Calculated properties

bare β-Ga2O3(010), reaction TiCl4 → TiCl3* + Cl* (dissociative adsorption), 1.37 nm² cell by RPBE//r²SCAN+rVV10 (remark: r2SCAN+rVV10 missed its lab check on barriers; a higher saddle may lie on the way; a lower path may exist; other bonds change too; the saddle covers only a later part of the step; the saddle covers only part of the step) => reverse activation energy 0.47 eV
Mo(110) with 8.0×10¹⁴ F/cm² on its terrace, etch step *MoF5 + *F → MoF6(g) (the Mo is an adatom, and takes F from the terrace), surface unit cell of 1.12 nm² by r²SCAN+rVV10 (remark: not checked against measurements; a higher saddle may lie on the way; a lower path may exist; the product is barely a minimum; the saddle may be that of another motion) => ETS − E_products(ads) 0.01 eV
a Si dangling bond (backed by three Si) near the interface of SiO2 on Si(001) (model 3), 0.8 Å into the Si from interface 2, total charge 0, reaction: Si• + H2O → Si-OH + H by LC-ωPBE (remark: one path at one site in one model; the bonds that change differ from those named; the released atom ends up bonded, not free; the products have a lower arrangement; not checked against measurements) => reverse activation energy 0.95 eV
4H-SiC(0001̄) with a single hydrogen atom chemisorbed on each first-layer C atom, etch step (*Si)3CH + NF2(g) → (*Si)3C• + NHF2(g) (NF2• taking H), 0.98 nm² supercell by r²SCAN+rVV10 (remark: this method missed its lab check on barriers; on the hexagonally stacked one of this polytype's two terraces; semilocal DFT tends to lower or remove radicals' barriers; the product is barely a minimum) => transition-state energy relative to the adsorbed products 0.01 eV
Si dangling bond with back-bonds to two Si and one Ge near the interface between the HfO₂/SiO₂ bilayer and Si₀.₅Ge₀.₅(001) pseudomorphic to Si, 0.5 Å into the Si0.5Ge0.5 from interface 1, the upper (001) face of Si0.5Ge0.5 against SiO2, total charge +1, reaction: Si-H → bare Si + H in a nearby bond by HISS (remark: one path at one site in one model; the products have a lower arrangement; a carrier stays in the bands, so the reacting atoms have another charge; the same calculation in HSE06 missed its lab check) => reverse activation energy 0.74 eV, EFS − EIS 2.05 eV
RuAl(110) with 4.0 F per nm² on the terrace, etch step *RuF3 + *F → RuF4(g) (the Ru is an adatom, and takes F from the terrace), surface unit cell of 1.00 nm² by r²SCAN+rVV10 (remark: not checked against measurements; its electronic state is in doubt; r2SCAN+rVV10's magnetism here may be an artefact) => reverse reaction barrier with an intermediate as the initial state 0.21 eV
Si dangling bond back-bonded to three O atoms near the interface of SiO₂ on Si₀.₇₅Ge₀.₂₅(110) strained to Si, 4.3 Å into the amorphous SiO2 from interface 2, total charge 0, reaction: Si-H → bare Si + H on a nearby anion by HISS (remark: one path at one site in one model; the products have a lower arrangement; the same calculation in HSE06 missed its lab check) => reverse activation energy 0.85 eV, EFS − EIS 3.25 eV
clean In₂O₃(111) surface of the bixbyite phase, ligand transfer O* + SiF4 → O-SiF3* + F*, which hands F to a top In atom (originally bonded to 5 O), surface unit cell of 1.78 nm² by rev-vdW-DF2//r²SCAN+rVV10 (remark: not checked against measurements; a higher saddle may lie on the way; the ligand ends on another atom; the saddle covers only a later part of the step; the saddle covers only part of the step) => reverse activation energy 0.83 eV
normal Si-Si bond near the interface between SiO₂ and Si₀.₅Ge₀.₅(001) strained to the Si lattice constant, 1.6 Å into the Si0.5Ge0.5 from interface 1, total charge 0, reaction: Si-Si + NH3 → Si-NH2 + H-Si by r²SCAN (remark: one path at one site in one model; an end point may not be fully relaxed; not checked against measurements) => reverse activation energy 1.72 eV
near-interface Si dangling bond (back bonds: 2 Si, 1 O) in HfO₂ on Si(001), 0.4 Å into the Si from interface 1, the upper (001) face of Si against HfO2, total charge 0, reaction: Si• + HCl → Si-Cl + H by r²SCAN (remark: one path at one site in one model; the released atom ends up bonded, not free; a doubtful saddle; no saddle lies above both ends; more than one step, with one saddle converged; the path dips below its end; the products have a lower arrangement; not checked against measurements) => reverse activation energy 0.89 eV
Ga dangling bond with two As and one O back-bond near the Al₂O₃/Ga-terminated GaAs(001) interface, 0.8 Å into the GaAs from interface 1, the upper cation-terminated (001) face of GaAs against Al2O3, total charge 0, reaction: among the atoms of Ga-H + H′2, a step that breaks Al-H and H-H and forms Ga-H and H-H by r²SCAN+rVV10 (remark: one path at one site in one model; a more direct path may be much lower; a doubtful saddle; no saddle lies above both ends; not checked against measurements) => reverse activation energy 1.02 eV
hydroxylated monoclinic HfO₂(1̄11) surface bearing 2.3 terminal OH and 2.3 bridging OH per nm², reaction O-SiH3* + H2O → O-SiH2(OH)* + H2 (co-reactant's ligand exchange; following O-H* + SiH3(NiPr2) → O-SiH3* + HNiPr2; the grafted Si is bonded to two O of the surface), 1.31 nm² surface cell by RPBE//r²SCAN+rVV10 (remark: r2SCAN+rVV10 missed its lab check on barriers; a higher saddle may lie on the way; a state may be no true minimum; the barrier may be largely the molecule's release from another site) => transition-state energy relative to the adsorbed products 1.61 eV
H-terminated Ge(111) with one H per top-layer Ge atom, etch step (*Ge)2GeI2 → the surface without it + GeI2(g) (GeI2 leaving; once the site has reacted with 1 HI), surface unit cell of 1.25 nm² by RPBE//r²SCAN+rVV10 (remark: r2SCAN+rVV10 missed its lab check on barriers; the product is barely a minimum; the saddle may be that of another motion) => ETS − E_products(ads) -0.01 eV
Si(100)-(2×1) surface with one NH₂ and one H per dimer (all NH₂ on the same side of the dimer row), etch step (*Si)2(*SiH)Si(NH2) + HF(g) + HF(g) → (*Si)2(*SiH)SiF + HF(g) + NH3(g) (HF replacing NH2, with a second HF as the proton's relay), 1.18 nm² supercell by RPBE//r²SCAN+rVV10 (remark: r2SCAN+rVV10 missed its lab check on barriers; a higher saddle may lie on the way; the saddle covers only a later part of the step; the saddle covers only part of the step) => transition-state energy relative to the adsorbed products 0.19 eV
bare a-Al₂O₃, ligand transfer O* + COCl2 → O-COCl* + Cl*, which hands Cl to a top Al atom (originally bonded to 3 O), surface unit cell of 1.11 nm² by RPBE//r²SCAN+rVV10 (remark: not checked against measurements; a higher saddle may lie on the way; one patch of a glass that a learned potential made; the ligand ends on another atom; the saddle covers only a later part of the step; the saddle covers only part of the step) => reverse activation energy 1.68 eV
a Ge dangling bond (backed by two Ge and one Si) near the interface of SiO2 on relaxed Si0.25Ge0.75(001), 0.5 Å into the Si0.25Ge0.75 from interface 2, total charge +1, reaction: Ge-H → bare Ge + H in a nearby bond by HSE (remark: one path at one site in one model; the products have a lower arrangement; this method missed its lab check) => reverse activation energy 0.68 eV
normal Al–O bond near the Al₂O₃/Ge interface on the (001) face, 0.9 Å into the amorphous Al2O3 from interface 1, the upper (001) face of Ge against Al2O3, total charge 0, reaction: Al-O + H2O → Al-OH + H-O by RPBE (remark: one path at one site in one model; an end point may not be fully relaxed; the end is hardly a minimum; the climb out of an intermediate well exceeds this barrier; more than one step, with one saddle converged; not checked against measurements) => reverse activation energy 0.01 eV
otherwise bare AlN(101̄0), reaction NH3(g) + H* → NH2* + H2(g) (exchange with a surface group; the molecule's H atom bonds to the surface group's H atom, and the rest of the molecule stays on the surface) at a surface Al atom, surface cell area 1.23 nm² by HSE06-D3(BJ)//r²SCAN+rVV10 (remark: not checked against measurements; a higher saddle may lie on the way; the barrier may be largely the molecule's release from another site; the saddle covers only a later part of the step; the saddle covers only part of the step; the saddle may be that of another motion) => barrier for the back reaction of the adsorbed products 0.05 eV
uncovered GaAs (110) crystal face, etch step *GaCl2 + Cl2(g) → *GaCl2-Cl + Cl (on 1 As), where Cl is shared with Ga (Cl2 splitting its Cl-Cl bond; once the site has reacted with 2 Cl2), 1.35 nm² supercell by rev-vdW-DF2//r²SCAN+rVV10 (remark: not checked against measurements; a barrierless path may exist; a higher saddle may lie on the way; a lower path may exist; the molecule first splits at other atoms; the saddle covers only a later part of the step; the saddle covers only part of the step) => reverse activation energy 0.15 eV
β-Si₃N₄(0001) with F and NH coverages of 6.0 and 6.0 nm⁻², respectively, etch step (*N)2(*NH)SiF + Cl(g) → (*N)2SiClF + *NH• (Cl• breaking the Si-N back bond (to *NH), from the Si side), surface unit cell of 1.50 nm² by HSE06-D3(BJ)//r²SCAN+rVV10 with a ωB97M-V cluster correction (remark: r2SCAN+rVV10 missed its lab check on barriers; a higher saddle may lie on the way; a lower path may exist; any barrier to the etchant's arrival is left out; other bonds change too; semilocal DFT tends to lower or remove radicals' barriers; the saddle covers only a later part of the step; the saddle covers only part of the step; the saddle may be that of another motion) => reverse activation energy 0.50 eV
Ru(101̄0) with 1.1×10¹⁴ F/cm² on its terrace, etch step *RuO2F + *F → RuO2F2(g) (the Ru is an adatom, and takes F from the terrace), surface unit cell of 0.92 nm² by r²SCAN+rVV10 (remark: not checked against measurements; a higher saddle may lie on the way; its electronic state is in doubt; r2SCAN+rVV10's magnetism here may be an artefact) => ETS − E_products(ads) 0.25 eV
uncovered GaSb (110) crystal face, etch step *SbH2 + *SbH → *Sb + SbH3(g) (SbH3 forming from SbH2 and a neighbouring SbH; once the site has reacted with 3 HCl), 1.58 nm² supercell by RPBE//r²SCAN+rVV10 (remark: not checked against measurements; other bonds change too; the initial surface may have a lower form; the path doesn't form the gaseous product) => transition-state energy relative to the adsorbed products 0.43 eV
hydroxylated α-cristobalite SiO₂(101) (4.9 OH/nm², single silanols), etch step (*O)3Si(SH) + HF(g) → (*O)2SiF(SH) + *OH (HF breaking the Si-O back bond), 1.63 nm² supercell by RPBE//r²SCAN+rVV10 (remark: r2SCAN+rVV10 missed its lab check on barriers) => reverse activation energy 0.01 eV
a-Si₂N₂O with coverages of 1.7 nm⁻² for NH₂, 3.4 nm⁻² for OH and 3.4 nm⁻² for NH, etch step (*NH)(*O)SiF2 + HF(g) + H2O(g) → (*NH)SiF3 + *OH + H2O(g) (HF breaking the Si-O back bond, with H2O as the proton's relay; once the site has reacted with 1 HF), at the Si (initially F 1.58/1.60 Å, O 1.62 Å, N 1.68 Å) where the 1.62 Å bond breaks, 1.18 nm² cell area by HSE06-D3(BJ)//r²SCAN+rVV10 (remark: r2SCAN+rVV10 missed its lab check on barriers; a higher saddle may lie on the way; a lower path may exist; its edge-sharing tetrahedra may be unusually reactive; one patch of a glass that a learned potential made; one site of one small amorphous model; the saddle covers only a later part of the step; the saddle covers only part of the step; the surface is metastable, as it has a lower form) => transition-state energy relative to the adsorbed products 2.26 eV